Simulation summary

mercury tungsten iodide HgWI₆ [P-1] by r2SCAN+rVV10 -> formation enthalpy -0.17 eV atom⁻¹
manganese platinum oxide Mn₂PtO₆ [P-31m] by r2SCAN+U+rVV10 -> formation enthalpy -1.37 eV atom⁻¹
niobium iron carbide Nb₃Fe₃C [Fd-3m] by r2SCAN -> maximum on-site magnetic moment 2.67 Bohr magnetons, J_s 0.75 T, absolute spin polarisation at the Fermi level 41 %, lowest energy among non-FM spin configurations, referenced to FM 161 meV per magnetic atom
MnN [P63mc] by r2SCAN -> cell volume per atom 11.0 A^3/atom
magnesium manganese molybdenum oxide MgMn₂MoO₆ [P1] by r2SCAN+U -> cell volume per atom 11.0 A^3/atom
gallium titanium sulfide Ga₃TiS₆ [P-31m] by r2SCAN+rVV10 -> mass density 3.59 g/cc, E_compound − E_competing phases 30 meV per atom, cohesive energy of the solid 4.25 eV atom⁻¹
molybdenum silicide Mo₄Si [Pnnm] by r2SCAN -> formation enthalpy -0.10 eV atom⁻¹
gadolinium ditelluride (GdTe₂) [P4/nmm] by HSE06 -> theoretical band gap E_g 0.00 eV